Computed values

## gaseous RuO2H⁺, rearranged, cation of: hydridodioxoruthenium
ωB97M-V//ωB97X-D3(BJ) results
ground-state spin multiplicity: 3

## gaseous Ir(hfac)(CO)2, hfac: hexafluoroacetylacetonato
ωB97M-V//PBE0-D3(BJ) results
ground-state spin multiplicity: 1

## gaseous TaH, name: tantalum monohydride
ωB97M-V//ωB97X-D3(BJ) results
remark: a ground state's spin is unsure
ground-state spin multiplicity: 3

## gaseous Mo(O2CH)⁻, anion of: (formato)molybdenum
ωB97M-V//ωB97X-D3(BJ) results
remark: a ground state's spin is unsure
ground-state spin multiplicity: 7

## gaseous HfBr3⁺, cation of: hafnium tribromide
ωB97M-V//ωB97X-D3(BJ) results
ground-state spin multiplicity: 1

## gaseous CrOF, name: fluorooxochromium
ωB97M-V//ωB97X-D3(BJ) results
ground-state spin multiplicity: 4

## gaseous Ti(OiPr)3⁺, cation of: triisopropoxotitanium
ωB97M-V//ωB97X-D3(BJ) results
ground-state spin multiplicity: 1

## gaseous Pd(C5Me5)2
ωB97M-V//PBE0-D3(BJ) results
remark: a ground state's spin is unsure
ground-state spin multiplicity: 1

## gaseous RuF6⁺, cation of: ruthenium hexafluoride
ωB97M-V//ωB97X-D3(BJ) results
remark: a ground state's spin is unsure; the ion may have a lower form
ground-state spin multiplicity: 4

## gaseous RuO3F⁺, cation of: fluorotrioxoruthenium
ωB97M-V//ωB97X-D3(BJ) results
ground-state spin multiplicity: 1

## gaseous Mo(CH2CHCH2)Cp(CO)2
ωB97M-V//PBE0-D3(BJ) results
ground-state spin multiplicity: 1

## gaseous NbOBr, name: bromooxoniobium
ωB97M-V//ωB97X-D3(BJ) results
ground-state spin multiplicity: 3